DFT results

- BaRhSiO6 in P312, #149: LDA+U magnetic moment per atom 0.11 μB/atom
- Mn2PtNi9 in P-3m1: SOGGA11 magnetic moment per atom 1.05 μB/atom